Calculated properties

When W3Se4 [R-3] is calculated with r2SCAN+rVV10, the formation energy is -0.37 eV per atom.
We ran r2SCAN+rVV10 on Ac2TeSe [P4/mmm] and found that its formation energy is -1.78 eV per atom.
We ran r²SCAN on Tl31Bi(P2O7)8 [P1] and found that its formation energy is -1.77 eV per atom.
We ran r2SCAN+U on MoNi2O6 [P321, No. 150] and found that its formation energy is -1.27 eV per atom.
When Pt8Ag14F [R-3m] is calculated with r²SCAN, the formation energy is -0.16 eV per atom.
We ran r²SCAN on SnGe2Si [Cmcm] and found that its formation energy is 0.06 eV per atom.
When CsSc5Hf2Te12 [C2/m] is calculated with r2SCAN+rVV10, the formation energy is -1.31 eV per atom.
We ran HSE06+D3 on LaPSe4 [P21/m] and found that its formation energy is -1.05 eV per atom.